First-principles data

formula	space group	case	functional	remark	eigenvalue of A(²⁹Si) closest to zero [MHz]	intermediate-magnitude principal value of the ²⁹Si hyperfine tensor [MHz]	²⁹Si principal hyperfine coupling constant of largest magnitude [MHz]
3C-SiC	F-43m	molybdenum-for-silicon substitution, 3C polytype, charge 0, spin 1, about Td symmetry, nucleus: Si with 4 C at 1.89 Å, 4.36 Å from the atom with the most spin, mean of 6 alike	hybrid DFT (HSE06)	the isotropic part lacks core polarization	-0.65	-0.65	-1.21